| crystal | symmetry | case | functional | remark | result |
|---|---|---|---|---|---|
| amorphous HfO2 with 6.7 OH/nm² | - | reaction O-H* + HfI4 → O-HfI3* + HI at a full inhibitor layer of ethanol (bound by EtOH + OH* → C2H5O* + H2O; 5.9 per nm²), less one molecule per cell,, simulation cell cross-section 1.19 nm² | r2SCAN+rVV10 | an unconfirmed saddle; one patch of a glass that a learned potential made | Bader net atomic charge of the reacting O at the saddle point -1.24 e; Bader net atomic charge of the reacting H at the saddle point 0.11 e; Bader net atomic charge of the reacting Hf at the saddle point 2.19 e; Bader net atomic charge of the reacting I at the saddle point -0.09 e |
| gaseous Mo(O)MeCl | - | name: chloro(methyl)oxomolybdenum | PBE0-D3(BJ)//ωB97X-D3(BJ) | not checked against measurements | vertical ionization energy 9.20 eV; IE_ad 8.38 eV; vertical first electron affinity 1.32 eV; electron affinity E(optimized neutral) − E(optimized anion) 1.41 eV; VDE (anion) 1.47 eV |
| amorphous Al2O3 with 7.2 OH/nm² | - | inhibitor layer of butanal (bound by butanal → C4H8O*), 1.11 nm² periodic slab, molecular surface concentration 0.9 nm⁻² | r2SCAN+rVV10 | one patch of a glass that a learned potential made; the slab has a lower form; this layer may not form | average carbon–aluminum distance for the bonds that attach the adsorbate to the surface 2.45 Å; average carbon–oxygen distance for the bonds that attach the adsorbate to the surface 1.48 Å; average oxygen–aluminum distance for the bonds that attach the adsorbate to the surface 1.79 Å; mean fragment charge (Bader) for the largest adsorbed piece of a molecule -0.27 e; inhibitor-induced change in the dipole moment of the cell, relative to the uninhibited surface, positive if its positive end points away from the surface 0.14 e Å |
| ZnO (space group P6_3mc) doped with 5.9×10²⁰ cm⁻³ of Si replacing 1.39% of the Zn atoms | - | without spin-orbit coupling, periodic arrangement of neutral dopant atoms, undoped bulk r2SCAN cell dimensions | r²SCAN | the same calculation in HSE06 missed its lab check | optical band gap widening of the undoped host with the same number of electrons in the rigid-band model 1.353 eV; rigid-band conductivity effective mass of the pure host at the same free-electron density 0.470 m_0; unscreened ħω_p (undoped host, rigid bands, same electron concentration) 1.86 eV |
| L12 Al3Zr | Pm-3m | - | PBEsol + Boltzmann transport | the same calculation in r2SCAN missed its lab check | phonon contribution to the electrical resistivity at 295 K 9.11 micro-ohm cm; phonon contribution to the electrical resistivity at 373 K 12.0 micro-ohm cm; phonon contribution to the electrical resistivity at 673 K 22.8 micro-ohm cm |
| SiMe3(OMe) adsorbed on bare θ-TaN(0001), ending in Ta | - | coverage 1.12 × 10¹⁴ cm⁻², molecular state | vdW-DF2 | the same calculation in r2SCAN+rVV10 missed its lab check; the surface is metastable, as it has a lower form; at best metastable, as a reacted form is lower in r2SCAN+rVV10 | binding energy to the surface (negative if bound) -0.50 eV |
| an adatom of Ag on free-standing monolayer 1T-SnS2 | - | - | rev-vdW-DF2 | a carrier spreads over the cell; such values missed their lab check | (−/0) level relative to the valence band maximum 1.73 eV; (−/0) level's depth below the conduction band minimum -0.25 eV; (0/-1) charge transition level relative to the vacuum level -5.21 eV |
| indium zinc oxide (amorphous, 1 In per 3 Zn) | - | O atom (bonded to 2 In and 1 Zn; 3.93 Å from the defect) at an O vacancy holding one H (charge -1; as H on metal; the missing O was bonded to 1 In and 3 Zn; nearest metals Zn at 1.9 Å, Zn at 2.0 Å, Zn at 2.1 Å, In at 2.1 Å and Zn at 3.0 Å) | r²SCAN | not checked against measurements; a learned potential made the glass; it may ionize in a larger cell; metals trap two of the electrons, and in HSE06 such forms are almost never as stable as charge +1; without the cell's charged background, about 0.2 eV higher per unit of positive charge; with the core hole its sign may differ | O 1s BE shift (initial state only) vs. mean O BE of the defect-free film -0.13 eV; defect-induced initial-state shift in the O 1s binding energy of the same atom 0.12 eV |
| amorphous SiO2 with 4.1 OH/nm² | - | reaction O-H* + PH2(tBu) → O-PH(tBu)* + H2 (PH2(tBu) = (tert-butyl)phosphine), 1.45 nm² surface unit cell, gas-phase pressure of 10 Pa | transition-state theory on rev-vdW-DF2//r2SCAN+rVV10 | this method missed its lab check on sticking probabilities; one patch of a glass that a learned potential made; the slab has a lower form; with estimated vibrations | Arrhenius E_a of the reaction from the adsorbed state at 250 °C 2.59 eV; log10(k/s⁻¹) from the adsorbed state at 250 °C -13.8; common logarithm of the rate coefficient for the reverse process (per second) at 250 °C -8.6; log10 of the reaction probability at 250 °C -23.8 |
| bcc Mo Σ5 (310)[001] symmetrical tilt grain boundary with Nb impurity | - | Γ = 1/0.78 atoms/nm² | r²SCAN | not checked against measurements | E(solute at its most stable site on either fracture surface) − E(solute on a substitutional site in bulk Mo) -0.23 eV |
| gaseous Y(OH)3 | - | name: trihydroxoyttrium | PBE0-D3(BJ)//ωB97X-D3(BJ) | not checked against measurements | vertical ionization energy 9.93 eV; IE_ad 9.45 eV |
| CuAl | C2/m | Cu-on-Al antisite (Cu_Al), the 4i Al position whose shortest interatomic distance is 2.50 Å, to Cu, lattice parameter β = 125° | PBEsol + dilute-defect thermodynamics | not checked against measurements | low-temperature effective formation energy at exact stoichiometry 0.99 eV |
| BCl3 adsorbed on TiN(111), with a full layer of O in the places of the next N, and H on one O in three | - | coverage 1.08 per nm², intact | vdW-DF2 | not checked against measurements; an idealized termination | binding energy to the surface (negative if bound) -0.81 eV |
| amorphous InGaZnO4 cooled from the melt at 3 K/ps | - | O atom (bonded to 3 Ga; 2.73 Å from the defect) at an O vacancy (charge +2; the missing O was bonded to 1 In, 1 Ga and 1 Zn; nearest metals Ga at 2.2 Å, In at 2.3 Å, Zn at 2.3 Å, Zn at 2.7 Å and Zn at 3.2 Å) | HSE06 on r2SCAN geometries | such values missed their lab check; a learned potential made the glass | ¹⁷O quadrupolar coupling constant C_Q 5.39 MHz |
| reaction Cu(dmap)2* → Cu(CH3N(CH3)CH2C(CH3)O)(dmap)* + H* on Al-terminated θ-CuAl2(001) precovered with 1.6 dmap per nm² | - | 1.83 nm² cell, dmap: 1-dimethylamino-2-propoxide | rev-vdW-DF2 | this method missed its lab check on clean surfaces' barriers; the layer rearranges into a higher form than its reference, and a lower one may exist; it binds differently on the clean surface | transition-state destabilization relative to the clean surface, both energies referenced to the gas (positive = less stable) 1.22 eV |
| monoclinic ZrO2 | - | N in an interstitial position (N_i), charge +2, spin 1/2, about C1 symmetry, nucleus: Zr with 7 O at 2.02 to 2.26 Å and 1 N at 2.61 Å, 2.61 Å from the atom with the most spin | r2SCAN on HSE06 geometries | - | C_Q(⁹¹Zr) 39.1 MHz; spin density integrated over the atom's Voronoi cell 0.002 electrons |
| Si40C44H60 model of a-SiC:H at 42 at% H | - | reaction Si-CH3 + H2O → Si-OH + CH4 of one molecule with one Si-CH3 bond, at one 1.88 Å bond picked for a low transition state, with the attacked Si bonded to 2 C and 2 Si, and the leaving C to 3 H and 1 Si at angles of 108°, 109° and 114° to the bond | r2SCAN+rVV10 | barely checked against measurements; the glass is a bond-switching model; probably about 0.2 eV too low, to judge by coupled cluster on molecules | transition-state energy relative to the gas-phase molecule and pristine glass 1.56 eV; activation energy relative to the molecule's lowest-energy state next to the bond 1.75 eV |
| amorphous In-Ga-Zn oxide (In:Ga:Zn = 2:3:1) | - | O atom (bonded to 1 In and 2 Ga; 2.45 Å from the defect) at interstitial H (charge -1; as H on metal; nearest metals Ga at 1.6 Å, Zn at 1.7 Å, Ga at 2.5 Å, Ga at 3.0 Å and In at 3.0 Å) | r²SCAN | not checked against measurements; a learned potential made the glass; usually not the lowest form at this charge; includes a lasting rearrangement of the glass; without the cell's charged background, about 0.2 eV higher per unit of positive charge; with the core hole its sign may differ | O 1s BE shift (initial state only) vs. mean O BE of the defect-free film 0.05 eV; defect-induced initial-state shift in the O 1s binding energy of the same atom -0.09 eV |
| Si(100)-p(2×2) (clean, buckled dimers) | - | C atom (bonded to H and 2 C; one of 4 alike) of intact adsorbed MgCp2, adsorbate coverage of 0.85 per nm² | PBEsol ΔSCF on r2SCAN+rVV10 geometries | not checked against measurements; partly dissociated, with a bond stretched by over 18%; less sure, as electrons probably drifted into a level that the hole pulls down | C 1s binding energy shift relative to C bonded to H, 2 C and Mg in gas-phase MgCp2 -0.76 eV |
| a free-standing (001) film of 6 cation layers cut from polar orthorhombic (Pca21) Hf0.5Zr0.5O2 | - | polar axis c, Hf and Zr in alternate planes, 1×2 cell, with 2 × (OH⁻ added on the positive face and H⁺ added on the negative face), doped with 1 Si for Hf per 53 Å² cell, dopants in the outermost cation layer at the polarization's negative face | one-shot HSE06 on r2SCAN+rVV10 orbitals and geometries | the same calculation in r2SCAN+rVV10 missed its lab check; includes a lasting rearrangement of the host; the doped film is only metastable with the dopants in the middle | E_seg(Si) relative to a mid-film site (negative means segregation is preferred) -2.224 eV per Si |
| AlN(0001) with a 3:4 ratio of adsorbed F to top-layer Al | - | surface Al atom (bonded to 3 N, and to C of the adsorbate; 1.7 Å below the adsorbate-free surface's top heavy atom) beside reacted AlMe2Cl (split into C2H6Al (on Al and F) and Cl (on Al)), adsorbate coverage of 1.00 per nm² | r2SCAN ΔSCF on r2SCAN+rVV10 geometries | its lab check passed, but had no case like this; the slab has an unscreened polarization field; other products may be lower | final-state relaxation term in BE(Al 2p3/2) − BE(substrate Al 2p3/2) 0.07 eV |
| the gas-phase dissociative electron attachment e⁻ + Hf(OH)2 → Hf(OH)⁻ + OH | - | - | PBE0-D3(BJ)//ωB97X-D3(BJ) | not checked against measurements | 0 K thermochemical limit for the reaction 5.37 eV |
| Sc-substituted wurtzite ZnO (cation-site fraction 4.17%) with compensating cation vacancies (cation-site fraction 2.08%) | - | fully relaxed Zn45Sc2O48 supercell, one special quasi-random structure | HSE06 on r2SCAN+rVV10 geometries | this method missed its lab check | theoretical energy gap (counting any defect levels) 2.50 eV |
| PtAg3 | Pm-3m | - | r²SCAN | not checked against measurements | Pt s-orbital share of the PDOS at E_F 6 %; Pt p-state weight in the summed PDOS at E_F 5 %; Pt d-state weight in the summed PDOS at E_F 19 %; Ag s-orbital share of the PDOS at E_F 43 %; Ag p-state weight in the summed PDOS at E_F 9 %; Ag d-state weight in the summed PDOS at E_F 19 % |